First-principles data

## non-crystalline Ga-Zn oxide of metal composition Ga:Zn = 1:1, Ga atom (with a share of the trapped electrons; neighbours O at 1.85, 1.99 and 2.05 Å; nearest metal Zn at 2.36 Å; 2.46 Å from the defect) at interstitial H (charge -1; as a hydroxyl; nearest metals Ga at 2.5 Å, Ga at 2.6 Å, Zn at 2.6 Å, Zn at 2.9 Å and Zn at 3.4 Å)
LAK on r2SCAN geometries results
remark: such values missed their lab check; a learned potential made the glass; metals trap two of the electrons; includes a lasting rearrangement of the glass
quadrupole coupling C_Q of ⁷¹Ga: -43.5 MHz
field-gradient asymmetry η: 0.15

## zinc-blende Si₀.₅Ge₀.₅, H–Sn complex (Hᵢ–Sn_Ge), an ordered alloy, charge 0, spin 1/2, about C3v symmetry, nucleus: Sn with 4 Si at 2.55 to 2.85 Å, part of the defect and with the most spin
PBEsol on HSE06 geometries results
remark: this charge is never the stable one; sensitive to the k-mesh
net spin on the atom (in its Voronoi cell): 0.125 electrons

## non-crystalline In-Ga oxide of metal composition In:Ga = 1:1, In atom (bonded to 6 O; 3.14 Å from the defect) at an O vacancy (charge +2; the missing O was bonded to 1 In and 2 Ga; nearest metals Ga at 1.8 Å, Ga at 2.3 Å, In at 2.5 Å, In at 3.1 Å and In at 3.4 Å)
LAK on r2SCAN geometries results
remark: such values missed their lab check, which had only other elements; a learned potential made the glass
quadrupole coupling C_Q of ¹¹⁵In: -242 MHz

## reaction Ir(MeCp)(cod)* → Ir(cyclo[CCH2CH2CHCHCH2CH2CH])(MeCp)* + H* on Ir(211) precovered with 7.7 NH per nm², 1.82 nm² cell, cod: 1,5-cyclooctadiene
r2SCAN+rVV10//rev-vdW-DF2 results
remark: the same calculation in rev-vdW-DF2 missed its lab check on clean surfaces' barriers; DFT didn't follow the whole path; it binds differently on the clean surface
energy of the transition state less that on the clean surface, both relative to the gas: 3.90 eV

## α-cristobalite SiO2(101) with 4.9 single silanols per nm², band of the O-H stretch of OH bonded to Si (the lower in wavenumber of 2 such; one mode per cell) at the reacting site after the step O-SiMe3* + Si2Cl6 → O-Si(SiCl3)Cl2* + SiMe3Cl (earlier: SiMe3(NMe2) binds at O-H and loses NMe2 as HNMe2; SiCl3 = trichlorosilyl), 1.6 nm² cell
DFT (PBEsol) results
remark: not checked against measurements; the product may have lower forms; rough, from few k-points
infrared intensity (per cell, summed over both in-plane directions): 200 km/mol

## ordered AlSb₀.₇₅As₀.₂₅ [#215], I replacing As (I_As), alloy with an ordered atomic arrangement
hybrid DFT (HSE06) results
remark: a charge may not be stable
zero phonon line (hole capture at charge +1): 1.16 eV
relaxation energy (hole capture at charge +1): 0.57 eV
mean phonon energy (hole capture at charge +1): 13 meV
lower bound on the Huang Rhys factor (hole capture at charge +1): 42.3
classical barrier to nonradiative capture (hole capture at charge +1): 0.15 eV
emission peak if radiative (hole capture at charge +1): 0.59 eV

## interstitial H near the interface of Al2O3 on Si(001), 0.5 Å into the amorphous Al2O3 from interface 1, the upper (001) face of Si against Al2O3, bonded to 1 O at charge +1, bonded to 1 Al at charge -1
DFT (r2SCAN) results
remark: one site in one model; a metastable level in HSE06; its rebonding leaves an atom further out short of a bond; its depth differs with its charge; the same calculation in HSE06 missed its lab check
transition level above valence band of Si (+1/0): 0.63 eV

## gas-phase protolysis Sc(Me-amd)3 + CH3OH → Sc(Me-amd)2(CH3O) + HMe-amd, HMe-amd: N,N'-dimethylacetamidine, Me-amd: N,N'-dimethylacetamidinate
ωB97M-V//ωB97X-D3(BJ) results
Eckart tunneling factor at the highest transition state (100 °C): 1
Eckart tunneling factor at the highest transition state (200 °C): 1
Eckart tunneling factor at the highest transition state (300 °C): 1
Eckart tunneling factor at the highest transition state (400 °C): 1

## bilayer of PtSSe (Se-Pt-S from the bottom) on PtSSe (S-Pt-Se from the bottom) in AbC AbC stacking, atomic planes listed from the bottom, A/B/C for anions and a/b/c for cations
optB86b-vdW results
remark: not checked against measurements
valence band maximum relative to the vacuum above: -6.068 eV
conduction band minimum relative to the vacuum above: -5.233 eV

## sapphire (Al₂O₃), Ca–Ca complex (Ca_Al–Ca_Al), charge -1, spin 1/2, about C1 symmetry, nucleus: Ca with 6 O at 2.08 to 2.34 Å, part of the defect, 2.12 Å from the atom with the most spin
PBEsol on HSE06 geometries results
remark: the isotropic part lacks core polarization
isotropic ⁴³Ca hyperfine coupling a: -6.27 MHz
axial ⁴³Ca hyperfine coupling b (A∥ = a + 2b): -4.58 MHz

## amorphous InGaZnO_x (In/Ga/Zn molar ratio 10/1/1), In atom (bonded to 5 O; 2.97 Å from the defect) at interstitial H (charge -1; as a hydroxyl; nearest metals In at 2.7 Å, In at 2.8 Å, In at 2.8 Å, In at 3.0 Å and In at 3.0 Å)
LAK on r2SCAN geometries results
remark: such values missed their lab check, which had only other elements; a learned potential made the glass; metals trap two of the electrons, and in HSE06 such forms are almost never as stable as charge +1; includes a lasting rearrangement of the glass
quadrupole coupling C_Q of ¹¹⁵In: 195 MHz

## N-on-O substitutional defect near the amorphous HfO₂/amorphous SiO₂ heterointerface, 1.3 Å into the amorphous HfO2 from interface 1, at a site bonded to 3 Hf, Fermi level at the VBM of amorphous HfO2, against N2 molecules and O2 molecules
hybrid DFT (HSE06) results
remark: one site in one model; includes a wider rearrangement of the stack; not checked against measurements
formation energy (charge +2): 0.78 eV

## clean Pt(111), surface Pt atom (bonded to 9 Pt, and to O of the adsorbate; level with the adsorbate-free surface's top heavy atom) beside intact adsorbed iPrOH, coverage = 0.94/nm2
PBEsol ΔSCF on r2SCAN+rVV10 geometries results
core-level Pt 4f7/2 binding energy (from the Fermi level, calibrated to one measured line): 70.97 eV
core-level Pt 4f7/2 binding-energy shift (relative to the substrate's own line): -0.10 eV

## amorphous In-Zn oxide (In:Zn = 1:1), O atom (bonded to 1 In and 3 Zn; 3.20 Å from the defect) at an O vacancy with one H 3.4 Å away (charge -1; as H on metal; the missing O was bonded to 3 In and 1 Zn; the metals nearest to the vacant site are Zn at 1.6 Å, In at 1.9 Å, In at 1.9 Å, In at 2.8 Å and In at 3.4 Å)
DFT (r2SCAN) results
remark: such values missed their lab check; a learned potential made the glass; it may ionize in a larger cell; metals trap two of the electrons, and in HSE06 such forms are almost never as stable as charge +1
quadrupole coupling C_Q of ¹⁷O: 2.77 MHz
field-gradient asymmetry η: 0.85

## β-Si3N4(0001) with 6.0 Si-H and 6.0 NH per nm², surface N atom (bonded to 2 H and 2 Si; donating an H bond to Br; 0.1 Å below the adsorbate-free surface's top heavy atom) beside reacted HBr (split into Br (with no bond to the surface) and H (on N)), coverage = 0.67/nm2
r2SCAN on r2SCAN+rVV10 geometries results
remark: other products may be lower
Bader charge of N (ground state): -1.80 e
Bader charge of N (with the core hole, counting its charge): -1.55 e

## InP [#216], selenium on the phosphorus sublattice at the In-core 30° Shockley partial dislocation, Burgers vector 1/6⟨112⟩, line along ⟨110⟩, glide plane (111), core structure: glide set, with its core atoms paired along the line, one defect per 16.7 Å of line
DFT (r2SCAN) results
distance from Se to its nearest atom (at the core, charge +1): 2.70 Å
Löwdin charge of Se (at the core, charge +1): -0.20 e
distance of its best site from the core's centre (charge +1): 2.5 Å
excess Voronoi volume of its best site in the clean core (charge +1): 0.0 %

## non-crystalline In-Zn oxide of metal composition In:Zn = 5:1, Zn atom (neighbours O at 1.90, 1.97, 2.10 and 2.16 Å; nearest metal Zn at 2.74 Å; 2.33 Å from the defect) at an O vacancy (charge +2; the missing O was bonded to 2 In and 1 Zn; nearest metals Zn at 2.3 Å, In at 2.5 Å, In at 2.9 Å, Zn at 3.2 Å and In at 3.2 Å)
r2SCAN ΔSCF results
remark: not checked against measurements; a learned potential made the glass; without the cell's charged background, about 0.2 eV higher per unit of positive charge
core-level Zn 2p binding-energy shift (relative to its element's mean in the defect-free film): 0.87 eV

## SiI3CH2CHCH2 adsorbed on Co/Si-terminated CoSi2(110)
rev-vdW-DF2 results
remark: this method missed its lab check on binding energies
harmonic free energy of adsorption at 10 Pa (200 °C): -0.10 eV
harmonic free energy of adsorption at 10 Pa (300 °C): 0.24 eV
harmonic free energy of adsorption at 10 Pa (400 °C): 0.57 eV

## interstitial O near the interface of Al2O3 on cation-terminated In0.5Ga0.5As(001), 6.0 Å into the In0.5Ga0.5As from interface 2, the lower cation-terminated (001) face of In0.5Ga0.5As against Al2O3, bonded to 1 As + 1 Ga + 1 In at charge +2, bonded to 2 Ga + 2 In at charge -2
hybrid DFT (HSE06) results
remark: one site in one model; its depth differs with its charge; this method missed its lab check
isotropic As-75 hyperfine coupling of the atom with the most spin (charge state +1): 76.3 MHz

## BN [#216], Zr replacing B (Zr_B), net charge +1 e
HSE06 (partly with r2SCAN force constants) + T-matrix results
remark: not checked against measurements; the defect's scattering is probably a little low; a charged defect's resonance can depend on the cell's size; from a small supercell, whose images affect the defect strongly
lowest resonant phonon-scattering frequency (sharp or broad, from the scattering phase shifts): 4.4 THz

## amorphous In-Ga-Zn oxide (In:Ga:Zn = 1:2:1), O atom (neighbours Ga at 1.90 Å (which has 4 O), Ga at 1.94 Å (4 O), Zn at 2.11 Å (4 O), In at 2.39 Å (5 O)), defect-free, quenched sample 6, 1 eV broadening, energy scale calibrated to ZnO's measured peak
r2SCAN with a full core hole results
remark: not checked against measurements; a learned potential made the glass
peak cross-section of the O K-edge absorption (1st of 2 peaks): 1.47 Mb
peak cross-section of the O K-edge absorption (2nd of 2 peaks): 1.03 Mb

## cubic Y2O3 [Ia-3], Zr on Y's site next to interstitial H, charge 0, C1 symmetry, local vibrational mode: the highest of 3
RPBE at r2SCAN's lattice results
harmonic wavenumber: 1141 cm-1

## clean wurtzite ZnO(101̄0), ordered monolayer of the thiol C7H8S (R-SH → RS* + H*, R = benzyl, H* on a surface anion), 2.39 molecules/nm², 2 per cell
optB88-vdW on rev-vdW-DF2 geometries results
remark: this kind of calculation missed its lab check; such changes were mostly too negative
change in work function on coating (the step in the vacuum level, with no band bending): -1.03 eV

## non-polar orthorhombic (Pbcn) HfO2 with Sc on 3.12% of the cation sites and P on 3.12% of the cation sites, stress-free, one quasi-random Hf30ScPO64 cell
r2SCAN+rVV10 results
remark: not checked against measurements
energy relative to the polar Pca21 phase: 58.9 meV per formula unit

## CaCu9Cd2 [P4/mbm], r2SCAN structure
r2SCAN+SOC results
ballistic conductance per area (across the (001) plane): 0.581 ×10¹⁵ S/m²
ballistic conductance per area (across the (100) plane): 0.687 ×10¹⁵ S/m²
ballistic conductance per area (across the (110) plane): 0.672 ×10¹⁵ S/m²
ballistic conductance per area (across the (101) plane): 0.618 ×10¹⁵ S/m²
ballistic conductance per area (across the (111) plane): 0.647 ×10¹⁵ S/m²

## amorphous InGaZnO_x (In/Ga/Zn molar ratio 3/2/1), O atom (bonded to 1 In, 2 Ga and 1 Zn; 2.83 Å from the defect) at an O vacancy holding one H (charge -1; as H on metal; the missing O was bonded to 2 In, 1 Ga and 1 Zn; nearest metals Ga at 2.1 Å, In at 2.1 Å, Zn at 2.5 Å, In at 2.5 Å and In at 3.6 Å)
DFT (r2SCAN) results
remark: not checked against measurements; a learned potential made the glass; metals trap two of the electrons, and in HSE06 such forms are almost never as stable as charge +1; includes a lasting rearrangement of the glass; without the cell's charged background, about 0.2 eV higher per unit of positive charge; with the core hole its sign may differ
initial-state O 1s binding-energy shift (relative to its element's mean in the defect-free film): 1.20 eV
initial-state O 1s binding-energy shift (relative to the same atom without the defect): 0.08 eV

## Al(CH₃)₂ adsorbed on Al-terminated RuAl(100) carrying 3.1 preadsorbed C5H5 per nm², slab area 1.61 × 10⁻¹⁴ cm² per cell
rev-vdW-DF2 results
remark: an adsorbed state may be short-lived
Al-C bond length within the adsorbate: 1.97 Å
C-H bond length within the adsorbate: 1.10 Å

## surface reaction CH₃C(CH)OH* → CH₃C(CH)O* + H* over η2-CuAl(001) (Al/Cu termination, b < c < a setting)
rev-vdW-DF2 results
remark: this method missed its lab check
activation barrier from the adsorbed reactant: 0.42 eV

## surface-hydroxylated m-HfO₂(1̄11) (2.3 OH_t and 2.3 OH_br per nm²), surface Hf atom (bonded to 6 O, and to N of the adsorbate; 1.5 Å below the adsorbate-free surface's top heavy atom) beside the adsorbed product of the step O-Ta(NtBu)(NEt2)2* + H2O → O-Ta(NtBu)(NEt2)(OH)* + HNEt2 (earlier: Ta(NtBu)(NEt2)3 binds at O-H and loses NEt2 as HNEt2), coverage = 0.76/nm2
r2SCAN+rVV10 results
remark: the product may have lower forms
shortest bond length Hf-O: 2.03 Å
longest bond length Hf-O: 2.25 Å
bond length Hf-N (to the adsorbate): 2.23 Å

## potassium-doped ZrO₂, monoclinic P21/c polymorph, 6.25% cation-site substitution, 4.69% of O sites vacant as compensation, zero stress, one Zr₃₀K₂O₆₁ special quasirandom structure (SQS)
DFT-LDA results
remark: not checked against measurements; a more distorted form of the stress-free polar phase is lower
energy relative to the polar Pca21 phase: -23.0 meV per formula unit

## C [Fd-3m], Pt on C's site, net spin 0 μB at charge +2 and 1 μB at charge +1
HISS results
mass-weighted displacement ΔQ between the charge states (+2/+1): 1.68 amu^½ Å
largest displacement of an atom between the charge states (+2/+1): 0.12 Å

## bare TiO₂ anatase (101) surface, Al atom (bonded to 3 C, and to O of the surface) of intact adsorbed AlMe3, coverage = 0.86/nm2
r2SCAN on r2SCAN+rVV10 geometries results
Bader charge of Al (ground state): 2.33 e
Bader charge of Al (with the core hole, counting its charge): 2.46 e
adsorbate's gain of Bader electrons with the core hole (which overstates the charge transfer): 0.23